Within DFT (r2SCAN), SrCo2Si (P63/mmc) is found to have a wavelength of the dip in R(λ) of 600 nm and a R at the reflectance dip of 41 %.